First-principles data

Compound	Space group	System	Theory	Remark	Result
Li₃Ag₃Sn₂ intermetallic	#25	-	SevenNet-0 (machine-learned potential)	without LO-TO splitting	top optical phonon 298 cm⁻¹
ordered Ta₀.₅Nb₀.₅Co₃	#123	+1.5% axial strain in the [001] direction	DFT-PBEsol	-	mean transverse strain -0.466 %
SiGe	P2/c	+1.5% biaxial strain in the (001) plane	DFT-PBE	-	volume 17.7 Å³ per atom
WMoS₂Se₂	#187	-	PBE+D3(BJ)	-	energy of formation -0.80 eV per atom
SnCSi₂Te₈	#156	-	DFT-r2SCAN	doubtful: it includes the strain energy of another functional's geometry	energy of formation 0.64 eV per atom
Li6NBr3	Fm-3m	-	DFT-PBEsol	-	energy of formation -1.14 eV per atom
BaYAgCuO5	P4mm	+0.5% biaxial strain in the (001) plane	DFT-PBE	-	lattice constant a 3.995 Å; lattice constant c 7.913 Å; density 6.281 g/cm³; mean distance to the nearest neighbour 2.165 Å; shortest distance from Y to its first shell of neighbours 2.430 Å; longest distance from Y to its first shell of neighbours 2.435 Å
Li₂La₂Ti₃Se₁₀ (lithium lanthanum titanium selenide)	#139	4 GPa	WC	-	density of states within about 0.4 eV of the Fermi level 0.195 states/eV per atom
PbHgSeTe	#156	-	PBE+D3(BJ)	-	hole mass (harmonic mean over directions) 0.559 m_e
ordered W₀.₇₅Mo₀.₂₅S₃	#75	-	DFT-r2SCAN	-	energy of formation -0.44 eV per atom
CdMgSSe	#156	+0.5% (11-20) biaxial strain	B3LYP	-	calculated band gap 2.55 eV
L12 Fe₃Pd	#221	↑↓↑↓ spin stacking of (111) planes	DFT-PBE	-	net moment 0.00 μB per atom